First-principles data

Formula	Theory	Remark	Result
F-43m GaAs(110)/Fm-3m CaO(100) interface	r²SCAN+rVV10	-	interfacial work of separation 0.464 J/m²; shortest distance across the interface 1.92 Å; interface dipole 1.82 eV
Im-3m Li(110)/P-6m2 NbN(10-10) interface	r²SCAN+rVV10	-	interfacial work of separation 2.20 J/m²; shortest distance across the interface 2.15 Å; work function of Li minus that of NbN -2.37 eV
F-43m InAs(110)/Fm-3m MgO(100) interface	r²SCAN+rVV10	-	interfacial work of separation 0.311 J/m²; shortest distance across the interface 2.99 Å; interface dipole 0.242 eV
Pna2₁ MgSiN₂(010)/Fd-3m Si(110) interface	r²SCAN+rVV10	-	interfacial work of separation 2.30 J/m²; shortest distance across the interface 1.77 Å; interface dipole -1.47 eV
Fm-3m KCl(100) on Pm-3m BaSnO3(110), fit 2	r²SCAN+rVV10	-	interfacial work of separation 0.424 J/m²; shortest distance across the interface 2.53 Å; interface dipole -0.837 eV
Pm-3m YB6(110) on I-42d AgGaS2(101)	r²SCAN+rVV10	this method failed a lab check: work of separation	interfacial work of separation 1.54 J/m²
Fm-3m ZrB₁₂(100)/Fm-3m Cu(100) interface, lattice match 4	r²SCAN+rVV10	-	interfacial work of separation 2.88 J/m²; shortest distance across the interface 2.18 Å; work function of ZrB₁₂ minus that of Cu -0.648 eV
P-3m1 Ni₂In₃(0001)/R-3m KNdTe₂(0001) interface	r²SCAN+rVV10	this method failed a lab check: work of separation	interfacial work of separation 0.493 J/m²
Fm-3m ErAs(100) on Fm-3m TbAs(100)	r²SCAN+rVV10	-	interfacial work of separation 1.89 J/m²; shortest distance across the interface 2.87 Å; work function of ErAs minus that of TbAs 0.114 eV
In(101)/HfSiO₄(100) (zircon type)	r²SCAN+rVV10	this method failed a lab check: a work of adhesion's change between two substrates	interfacial work of separation 0.560 J/m²; interfacial work of adhesion (bounded above by 2γ of the metal) 0.558 J/m²; contact angle (CA) 85.5 deg
P-3m1 ZrTe₂(0001)/Pnma Tl₂BeF₄(100) interface	r²SCAN+rVV10	this method failed a lab check: work of separation	interfacial work of separation 0.207 J/m²
P21/c XeF3(010) on Pmn21 Te2SO7(010)	r²SCAN+rVV10	-	interfacial work of separation 0.152 J/m²; shortest distance across the interface 2.77 Å; interface dipole -0.340 eV
Fm-3m LaBi(100)/Pbcn CaB₂O₄(101) interface	r²SCAN+rVV10	this method failed a lab check: work of separation	interfacial work of separation 0.597 J/m²
C2/c CaGa₄O₇(100)/P6₃/mmc MoS₂(0001) interface	r²SCAN+rVV10	-	interfacial work of separation 0.571 J/m²; shortest distance across the interface 2.61 Å; interface dipole 1.30 eV
P63/mmc Ti2InN(0001) on P63/mmc Mg(0001)	r²SCAN+rVV10	-	interfacial work of separation 3.14 J/m²; shortest distance across the interface 3.05 Å; work function of Ti₂InN minus that of Mg 1.05 eV
In(101)/Hf-terminated SrHfO₃(010) (orthorhombic perovskite type)	r²SCAN+rVV10	this method failed a lab check: a work of adhesion's change between two substrates	interfacial work of separation 0.710 J/m²; interfacial work of adhesion (bounded above by 2γ of the metal) 0.706 J/m²; contact angle (CA) 68.5 deg